{"compound": "Ru2Ni3Al2Si3", "space_group": "Amm2", "method": "r2SCAN", "remark": "doubtful: the cell and its end members may not have kept one structure", "E_mix (ref. Ru2Ni3Al5 and Ru2Ni3Si5, both Cmmm) [meV atom⁻¹]": -69.94}